1. AlSi6As [P3m1]: r2SCAN's bands fitted to HSE06's (with spin-orbit coupling) bandgap of the input band structure (HSE06 with spin-orbit coupling, negative if the bands overlap) 0.13 eV
2. CsCuGeSe3(100) surface [P2221]: r2SCAN meta-GGA ionization potential 4.2 eV